Simulation summary

Q: What does DFT (r2SCAN) give for a (311) slab of Pd (palladium) (Fm-3m) (5.8 Å slab)?
A: The calculated band gap is 0.00 eV.
Experimentally, bulk Pd (Fm-3m) has a band gap of 0 eV (a metal, no gap).